crystal; symmetry; system; functional; remark; lattice thermal conductivity at 300 K for a defect concentration of 1 × 10²¹ cm⁻³ [W/mK]
4H-SiC; P63mc; Al on C's site, 4H polytype, hexagonal (h) C site, charge +1, 2 unpaired electrons, no free-carrier scattering, averaged over directions; PBEsol (partly with r²SCAN force constants) + T-matrix and Boltzmann transport; "the same calculation in r2SCAN missed its lab check on dopants that give free carriers; the defect's scattering is probably a little low; leaves out scattering by the defect's spin or reorientation; rough, as it's largely extrapolated to long waves; from a small supercell, whose images affect the defect strongly; sensitive to a small gap between the defect's levels"; 50.0